Crystal & Space group & Method & Result \\
\hline
monoclinic ordered Mg$_2$In$_{0.5}$Ga$_{0.5}$ & C2/m, #12 & r²SCAN & mean Bader charge (Mg) 1.28 e; mean Bader charge (In) -2.48 e; mean Bader charge (Ga) -2.63 e \\
monoclinic Nb$_2$PdSe$_4$S$_2$ & C2/m, #12 & r²SCAN+rVV10 & energy of formation -0.9 eV per atom \\
rhombohedral LiPF$_6$ (lithium hexafluorophosphate) & R-3, #148 & HSE & calculated least direct gap 10.79 eV; calculated band gap with spin-orbit coupling 10.78 eV \\
hexagonal Mg$_2$Cu$_3$Ge & P6$_3$/mmc, #194 & r²SCAN & electrons per atom (filled shells, Cu 3d) 9.8; band centre from the Fermi level (filled shells, Cu 3d) -3.53 eV; electrons per atom (filled shells, Ge 4s) 1.6; band centre from the Fermi level (filled shells, Ge 4s) -9.25 eV; electrons per atom (filled shells, Ge 4p) 4.0; band centre from the Fermi level (filled shells, Ge 4p) -3.84 eV \\
CdCeK$_2$O$_4$ & #10 & r²SCAN & electron density of states mass 18 m_e; effective density of conduction states at 300 K 1.9e+21 per cm³; distance to the next conduction band 0.19 eV; hole mass 2.7 m_e; hole density of states mass 3.2 m_e; effective density of valence states at 300 K 1.4e+20 per cm³ \\
monoclinic Cs$_3$TmY$_2$Te$_6$ & C2/m, #12 & r²SCAN+rVV10 shifted to the HSE06 gap & refractive index at long wavelengths 2.45; electronic permittivity 6.02; refractive index at 589 nm 2.72; birefringence at long wavelengths 0.097; birefringence at 589 nm 0.179; onset of direct absorption at 1 per μm 2.87 eV \\
Ba8Pt2AuIn & P2/m & r²SCAN & calculated band gap with spin-orbit coupling 0.00 eV \\
cubic ScCuZn$_2$ & Fm-3m, #225 & r²SCAN & electrons per atom (filled shells, Sc 3d) 2.5; band centre from the Fermi level (filled shells, Sc 3d) -1.92 eV; electrons per atom (filled shells, Cu 3d) 9.8; band centre from the Fermi level (filled shells, Cu 3d) -3.08 eV; electrons per atom (filled shells, Zn 3d) 9.9; band centre from the Fermi level (filled shells, Zn 3d) -7.54 eV \\
hexagonal BaIr$_3$Ga$_2$ & P6/mmm, #191 & r²SCAN & energy of formation -0.5 eV per atom \\
monoclinic RbLiScF$_5$ & C2/c, #15 & r²SCAN & field gradient Vzz (Rb) 6.21 ×10²¹ V/m²; field gradient's asymmetry (Rb) 0.08; quadrupole coupling size (Rb) 20.1 MHz; highest NQR line (Rb) 10.0 MHz; field gradient Vzz (Li) -0.019 ×10²¹ V/m²; field gradient's asymmetry (Li) 0.90 \\
rhombohedral NaGdSe$_2$ & R-3m, #166 & r²SCAN+rVV10 & mean Bader charge (Na) 0.86 e; mean Bader charge (Gd) 1.86 e; mean Bader charge (Se) -1.36 e \\
Gd2UO6 & Immm & r²SCAN & calculated band gap 1.7 eV \\